Computed values

SiO2(101) surface (α-cristobalite) bearing 4.9 OH/nm² as single silanols, reaction O-H* + YCp3 → O-Y(C5H5)2* + CpH (first ligand exchange), 1.63 nm² cell | r²SCAN+rVV10 (remark: this method missed its lab check on barriers) | forward reaction barrier from the adsorbed state: 0.67 eV | ETS relative to separated reactants: -0.81 eV | activation energy of the reverse reaction starting from the adsorbed products: 0.62 eV | energetic span of the reaction path, desorption included (largest rise from any state to a later one): 0.78 eV
otherwise H-passivated Si(001)-2×1 surface with rebonded SB steps, reaction Si3H8(g) → Si2H5* + SiH3* (dissociative adsorption) at two neighbouring rebonded atoms at a step's foot (bare Si and bare Si), 4.73 nm² cell | rev-vdW-DF2//r²SCAN+rVV10 (remark: r2SCAN+rVV10 missed its lab check on barriers; a barrierless path may exist) | forward reaction barrier from the adsorbed state: 0.08 eV | ETS relative to separated reactants: -0.51 eV | reverse barrier height Eb,rev: 2.32 eV | overall energy barrier (largest rise from any state to a later one): 0.08 eV